Formula & Symmetry & System & Method & Result \\
\hline
SnSi6C & P-42m & +2.4% biaxial (001) strain at constant perpendicular cell length & HSEsol & total energy per atom referenced to zero strain 15.68 meV per atom; average in-plane normal stress (+ tensile, − compressive) 5.438 GPa \\
MoGeSi & Cmmm & - & MS0 & volume per atom 14.1 A^3/atom \\
NaBiHf2O6 & Imm2 & +1% uniaxial strain parallel to [001] & PBEsol & lowest optical-branch frequency at the BZ center (negative for an imaginary mode) -27.20 cm-1 \\
Co3GaAl2 & P4/mmm & - & MACE-MPA-0 (machine-learned potential) & volume per atom 11.7 A^3/atom \\